First-principles data

| crystal | space group | functional | remark | ΔE_mix vs. P21/m KH₂N and P21/m NaH₂N [meV atom⁻¹] |
|---|---|---|---|---|
| ordered K₀.₅Na₀.₅H₂N | Pm, monoclinic | r²SCAN | doubtful: the cell and its end members may not have kept one structure | 24.84 |